DFT results

Calculations on CdZnAsCl [P3m1] with optB88-vdW yield a volume per atom of 27.3 Å3/atom.